SG4 gives TaNb2W2Mo (space group Cmmm) a lowest zone-center optical phonon frequency (negative if imaginary) of 63.60 cm-1. HSE03 predicts that Nb3TiCN2 (space group Immm) has a density of electronic states g(E) within roughly 0.2 eV on either side of the Fermi level of 0.409 states/eV per atom.